At the r2SCAN level, monoclinic Ga2CaO4(101) (space group P2_1) (remark: perhaps lowered by a distortion) shows a surface energy γ of 1.26 J m-2.

At the r2SCAN level, monoclinic Zr5ScN4(100) (space group C2/m) shows a surface energy γ of 1.53 J m-2.

At the r2SCAN level, Heusler InPd2Lu(110) shows a surface energy γ of 1.19 J m-2.

At the r²SCAN+rVV10 level, triclinic Al8In3CoSb12(11-1) (space group P1) shows a surface energy γ of 0.79 J m-2.

According to r²SCAN+U, tetragonal NiLa2O4(112) (space group P4_2/ncm) has a surface energy γ of 1.10 J m-2.

At the r²SCAN+rVV10 level, orthorhombic Cu2GeTe2Se(100) (space group Imm2) shows a surface energy γ of 0.51 J m-2.

According to r2SCAN, orthorhombic Mo3V2TiB4(120) (space group Amm2) has a surface energy γ of 3.60 J m-2.

According to r2SCAN, monoclinic ZnAuLaP2(111) (space group Cm) has a surface energy γ of 0.53 J m-2.

At the r2SCAN level, rhombohedral AlFe5Mn2(11-20) (space group R-3m) shows a surface energy γ of 1.98 J m-2.

At the r2SCAN level, tetragonal Ta5GeB2(112) (space group I4/mcm) shows a surface energy γ of 3.17 J m-2.

At the r²SCAN+rVV10 level, rhombohedral Ga7Te10(02-21) (space group R32) shows a surface energy γ of 0.43 J m-2.

According to r2SCAN, tetragonal Ga8Mg16CuAg7Te32(101) (space group I-42m) has a surface energy γ of 0.40 J m-2.

According to r²SCAN+rVV10, orthorhombic VBaKS4(010) (space group Pnma) has a surface energy γ of 0.42 J m-2.

According to r²SCAN+rVV10, CdSb-type ZnAs(111) has a surface energy γ of 0.70 J m-2.

At the r2SCAN level, the (10-10) surface of Cs2SnGe3O9 (space group P63/m) (remark: may be polar) shows a surface energy γ of 1.34 J m-2.

At the r2SCAN level, the (10-10) surface of GdPdPb (space group P-62m) shows a surface energy γ of 1.02 J m-2.

According to r²SCAN+rVV10, monoclinic Mo2Zn3O9(10-2) (space group P2_1/m) has a surface energy γ of 0.59 J m-2.

At the r2SCAN level, monoclinic Zr5HfN3(102) (space group C2/m) shows a surface energy γ of 1.80 J m-2.

According to r²SCAN+rVV10, GaMn2C MAX phase(20-21) (space group P6_3/mmc) has a surface energy γ of 1.83 J m-2.

At the r2SCAN level, orthorhombic GaMg2AsN4(120) (space group Pmn2_1) shows a surface energy γ of 1.54 J m-2.

At the r2SCAN level, orthorhombic AlRh6Ti5(121) (space group Immm) shows a surface energy γ of 2.13 J m-2.

At the r²SCAN+rVV10 level, the (101) surface of Cu15Hg8ReSi8Te24S8 (space group P1) shows a surface energy γ of 0.43 J m-2.

At the r2SCAN level, rhombohedral TaInMg2O6(10-17) (space group R3) shows a surface energy γ of 1.45 J m-2.

At the r²SCAN+rVV10 level, the (121) surface of Gd3Pd4Si4 (space group Immm) shows a surface energy γ of 1.48 J m-2.

At the RPBE level, monoclinic InCd2CuSe4(31-3) (space group Cm) shows a surface energy γ of 0.18 J m-2.

According to r2SCAN, tetragonal Nb5Si3(112) (space group I4/mcm) has a surface energy γ of 2.41 J m-2.

At the r²SCAN+rVV10 level, rhombohedral MgK4F6(12-32) (space group R-3c) shows a surface energy γ of 0.53 J m-2.

At the PBEsol level, tetragonal Hf3Ge2(210) (space group P4/mbm) shows a surface energy γ of 2.21 J m-2.

At the r²SCAN+rVV10 level, monoclinic PdH6C4O4(10-1) (space group P2_1/m) shows a surface energy γ of 0.13 J m-2.

At the r2SCAN level, tetragonal SnPd6Sb(201) (space group P4/mmm) shows a surface energy γ of 1.09 J m-2.

At the r2SCAN level, the (120) surface of Mg3ZnSe4 (space group Pmn21) shows a surface energy γ of 0.45 J m-2.

At the r²SCAN+rVV10 level, monoclinic HgXe7I8F56(13-1) (space group C2/m) shows a surface energy γ of 0.16 J m-2.